Simulation summary

Crystal, Symmetry, Case, Method, Result
manganese hafnium nitride MnHfN2, "I41/amd, no. 141", -, r2SCAN+U, net magnetization 0.0 Bohr magnetons per atom
nickel zinc arsenide Ni2ZnAs2, "P3m1, no. 156", -, r2SCAN+rVV10, net magnetization 0.0 Bohr magnetons per atom
zinc tin oxide Zn2Sn2O5, "P-1, no. 2", spin-unpolarized, r2SCAN+U+rVV10, V/N 13 Å3/atom
iron scandium fluoride Fe2ScF9, "P-3m1, no. 164", -, r2SCAN+U, largest site-resolved magnetic moment 4.10 μ_B; Js 0.00 T; E(lowest non-FM order) − E(FM) -85 meV per magnetic atom
GeSeS3, "P1, no. 1", -, r2SCAN+rVV10, ΔHf -0.2 eV per atom
Fe2Ni2Ir, C2, -, r2SCAN, density 11.64 g/cm^3; decomposition energy (negative if stable) 37 meV atom⁻¹; cohesive energy of the solid 5.27 eV per atom; total DOS at the Fermi energy 0.50 per eV per atom
Os2TaIn, Fm-3m, -, r2SCAN, V/N 16 Å3/atom
Hg4AgSbSe3, "P-43m, no. 215", -, r2SCAN+rVV10, net magnetization 0.0 Bohr magnetons per atom
copper mercury aluminum oxide CuHg3AlO5, "Pc, no. 7", -, r2SCAN+rVV10, V/N 13 Å3/atom
bismuth titanium oxide BiTiO3, "P4mm, no. 99", -, r2SCAN+U+rVV10, V/N 14 Å3/atom
tantalum cobalt copper arsenide TaCo3CuAs4, "Pm, no. 6", -, r2SCAN+rVV10, net magnetization 0.4 Bohr magnetons per atom
GaSc2Fe4MnY8O24, "Cc, no. 9", -, r2SCAN, calculated bandgap 0.6 eV